PBEsol predicts that orthorhombic ScBa₂TaO₆ (space group Pmm2) (remark: doubtful) has an effective mass of electrons of 0.47 m_e. PBE predicts that K2TaNbO6 (space group Pm) (-1.5% biaxial strain in the (001) plane) (remark: doubtful) has an effective mass of electrons of 0.39 m_e.